First-principles data

According to r²SCAN, an In atom (with a share of the trapped electrons; neighbours O at 2.14, 2.21 and 2.25 Å; nearest metal Zn at 2.72 Å; 1.44 Å from the defect) at an O vacancy with one H 2.1 Å away (charge -1; as H on metal; the missing O was bonded to 2 In and 2 Zn; the metals nearest to the vacant site are In at 1.4 Å, Zn at 2.2 Å, Zn at 2.6 Å, Zn at 2.7 Å and In at 2.7 Å) in amorphous multicomponent oxide with In, Ga and Zn cations in a mole ratio of 5:1:6 (remark: such values missed their lab check, which had only other elements; a learned potential made the glass; the structure isn't a minimum in HSE06; it may ionize in a larger cell; metals trap two of the electrons, and in HSE06 such forms are almost never as stable as charge +1; the sign means little, as η is near 1) has a C_Q(¹¹⁵In) of 190 MHz and a quadrupolar asymmetry of 0.84.

According to r2SCAN+rVV10//rev-vdW-DF2, SiH3Cl adsorbed on Si-terminated CoSi2(111) precovered with 2.7 Me-amd per nm² (1.49 nm² cell, Me-amd: N,N'-dimethylacetamidinate) (remark: the same calculation in rev-vdW-DF2 missed its lab check on clean surfaces; the layer has a lower arrangement that the search missed; the clean surface's cell may differ in width) has an E_ads − E_ads(clean surface), positive if weaker of -0.30 eV.

At the r²SCAN level, N at a vacancy trap site in Ta (tantalum) (Im-3m) (N coordination: 6 Ta, incl. E_f(vacancy), N source: NH3, H2 released) (remark: not checked against measurements) shows an energy of solution ΔE_sol (ZPE not included) of 0.81 eV and an E_sol (with ZPE) of 0.39 eV.

At the optB88-vdW//rev-vdW-DF2 level, cyclo[CH2CH2CH2CH2CH2CH]* + * → cyclo[CH2CH2CH2CH2CHCH]* + H* on Si/Ti-terminated TiSi2(131) in the C54 structure, Miller indices referred to axes with a < b < c (remark: the same calculation in rev-vdW-DF2 missed its lab check) shows an energy barrier for the surface reaction from the adsorbed initial state of 0.79 eV.

At the optB88-vdW//rev-vdW-DF2 level, the splitting of surface-bound MoOCl4 into adsorbed MoOCl3 and one chlorine adatom on the silicon-terminated (112) face of tetragonal MoSi2 precovered with 5.6 iodine atoms per square nanometer (in-plane cell area 1.24 nm²) (remark: the same calculation in rev-vdW-DF2 missed its lab check on clean surfaces' barriers; the surface itself rearranges; the layer rearranges into a higher form than its reference, and a lower one may exist; the search may have missed a lower arrangement of the layer; any barrier to entering the layer is left out) shows an apparent activation barrier, referenced to the gas-phase reactant of -1.26 eV.

At the rev-vdW-DF2 level, the ML PtS2/ML Al2Te3 vdW heterostructure (Al2Te3 in the polar α-In2Se3 phase) (2×2 on √3×√3R30° cells, polar layer strained, change on switching the dipole from away from PtS2 to toward it) (remark: not checked against measurements; rough, as the gap is nearly or fully closed; sensitive to the choice of valence shells) shows an energy difference per unit area (final minus initial) of 0.40 meV/Å^2.

At the LAK on r2SCAN geometries level, an O atom (bonded to 1 In and 3 Zn; 3.66 Å from the defect) at an O vacancy (charge +2; the missing O was bonded to 2 In and 2 Zn; nearest metals Zn at 2.2 Å, In at 2.5 Å, Zn at 2.6 Å, In at 2.6 Å and Zn at 3.3 Å) in amorphous In-Zn oxide (In:Zn = 1:2) (remark: such values missed their lab check; a learned potential made the glass) shows a NQCC C_Q for ¹⁷O of 1.76 MHz.

At the r²SCAN level, C on N's site with added H near the interface of Al2O3 on GaN(0001) (distance from interface 2 6.1 Å, within GaN, (000-1) N-face in contact with Al2O3) (remark: one site in one model; one charge is only metastable; the passivant doesn't stay bonded at the defect; the same calculation in HSE06 missed its lab check) shows a defect transition level (+1/0) above E_V of GaN of -0.68 eV.